- the reaction MoO2F2(g) + 1/3 CH3CH(CH3)OH(g) → Mo(s) + CO2(g) + 1/3 H2O(g) + 2 HF(g): CCSD(T) with measured sublimation enthalpies reaction enthalpy at 298 K 0.23 eV